Computed values

crystal & system & theory & remark & result \\
\hline
amorphous InGaZnO4 of low density (5.53 g/cm³) & O atom (bonded to 2 Ga and 1 Zn; 2.81 Å from the defect) at an O vacancy holding two H (charge +2; as one H on metal and a hydroxyl; the missing O was bonded to 1 In and 2 Ga; nearest metals Ga at 1.7 Å, In at 2.2 Å, Ga at 2.5 Å, Zn at 3.0 Å and Ga at 3.5 Å) & r2SCAN & such values missed their lab check; a learned potential made the glass & quadrupole coupling C_Q of ¹⁷O 4.79 MHz; field-gradient asymmetry η 0.31 \\
amorphous Ga$_2$O$_3$ & O atom (bonded to 3 Ga; 3.01 Å from the defect) at interstitial H (charge +1; as a hydroxyl; nearest metals Ga at 2.4 Å, Ga at 2.5 Å, Ga at 2.5 Å, Ga at 2.7 Å and Ga at 2.8 Å) & r2SCAN & such values missed their lab check; a learned potential made the glass & quadrupole coupling C_Q of ¹⁷O 4.42 MHz; field-gradient asymmetry η 0.80 \\
amorphous phase of In-Ga-Zn-O with 1:3:2 cation stoichiometry & O atom (bonded to 1 In, 1 Ga and 2 Zn; 2.94 Å from the defect) at interstitial H (charge -1; as H on metal; nearest metals Zn at 1.6 Å, Ga at 2.2 Å, Zn at 2.7 Å, Ga at 2.9 Å and In at 3.0 Å) & r2SCAN & such values missed their lab check; a learned potential made the glass; usually not the lowest form at this charge & quadrupole coupling C_Q of ¹⁷O 2.78 MHz; field-gradient asymmetry η 0.09 \\
amorphous In-Ga-Zn oxide (In:Ga:Zn = 2:1:1) & O atom (bonded to 3 In and 1 Ga; 3.92 Å from the defect) at interstitial H (charge -1; as H on metal; nearest metals Zn at 1.6 Å, Ga at 1.8 Å, In at 3.0 Å, In at 3.2 Å and Zn at 3.3 Å) & LAK on r²SCAN geometries & such values missed their lab check; a learned potential made the glass; usually not the lowest form at this charge & quadrupole coupling C_Q of ¹⁷O -1.15 MHz \\
amorphous InZnO_x (In/Zn = 1/2) & O atom (bonded to 2 In and 2 Zn; 3.88 Å from the defect) at interstitial H (charge -1; as a hydroxyl; nearest metals Zn at 2.4 Å, Zn at 2.5 Å, In at 2.6 Å, In at 2.6 Å and In at 2.8 Å) & LAK on r²SCAN geometries & such values missed their lab check; a learned potential made the glass; it may ionize in a larger cell; metals trap two of the electrons, and in HSE06 such forms are almost never as stable as charge +1; includes a lasting rearrangement of the glass & quadrupole coupling C_Q of ¹⁷O -1.06 MHz \\
amorphous phase of In-Ga-Zn-O with 5:1:3 cation stoichiometry & O atom (bonded to 1 In and 3 Zn at 1.90 to 2.21 Å), defect-free, melt-quenched sample 1 & HSE06 on r²SCAN geometries & such values missed their lab check; a learned potential made the glass & quadrupole coupling C_Q of ¹⁷O -2.58 MHz \\